DFT results

NSiY$_3$ (space group Cmcm), ε$_{biax}$ = +1% in the (001) plane by SG4 => density of states within about 0.2 eV of the Fermi energy 0.913 states/eV per atom
Ge$_2$Mg$_2$Se$_3$Te$_3$ (space group Cm), ε$_{biax}$ = -2% in the (001) plane by LDA => density of states within about 0.2 eV of the Fermi energy 0.167 states/eV per atom
MoNi$_7$ (space group P-6m2), ε$_{biax}$ = +1% in the (0001) plane by PBEsol => density of states within about 0.2 eV of the Fermi energy 1.177 states/eV per atom, elastic strain energy 2.865 meV/atom, average in-plane stress (σ$_{xx}$ + σ$_{yy}$)/2 (tensile > 0) 4.293 GPa
Nb$_4$P$_5$Ta (space group R-3m), P = 6 GPa by r²SCAN => density of states within about 0.2 eV of the Fermi energy 0.686 states/eV per atom
ReRh5Ni2 (space group I4/mmm), at 4 GPa by PBEsol => density of states within about 0.2 eV of the Fermi energy 1.199 states/eV per atom, spin polarisation in the vicinity of the Fermi level -8.07 %, largest single-site spin moment (m$_{max}$) 0.198 μB
PtSi$_4$Ti$_3$ (space group Pm), +1.5% uniaxial strain parallel to [001] by WC => density of states within about 0.2 eV of the Fermi energy 0.613 states/eV per atom
Mn5Ni (space group Amm2), +1% uniaxial strain along [010] by BEEF-vdW => density of states within about 0.2 eV of the Fermi energy 1.351 states/eV per atom
LaNbB4 (space group P6/mmm) by HSE06 => density of states within about 0.2 eV of the Fermi energy 0.119 states/eV per atom
W2Ru (space group P-3m1), on the lattice of V2Ru by HSE06 => density of states within about 0.2 eV of the Fermi energy 0.664 states/eV per atom
AgNi (space group Pmma) by PBEsol => density of states within about 0.2 eV of the Fermi energy 1.395 states/eV per atom, mean Fermi velocity ⟨v$_F$⟩ 2.083 10⁵ m/s, spin polarisation in the vicinity of the Fermi level -52.84 %, shear modulus (VRH average) 39.86 GPa, modulus of elasticity (Hill average) 110.3 GPa, largest single-site spin moment (m$_{max}$) 0.269 μB
cubic BaNbO$_3$ by LAK => density of states within about 0.2 eV of the Fermi energy 0.279 states/eV per atom
GaNiZr (space group P6$_3$/mmc) by PBEsol => density of states within about 0.2 eV of the Fermi energy 0.901 states/eV per atom, shear modulus (VRH average) 51.96 GPa, modulus of elasticity (Hill average) 138.8 GPa, C11 250.4 GPa, C12 118.5 GPa, C13 122.0 GPa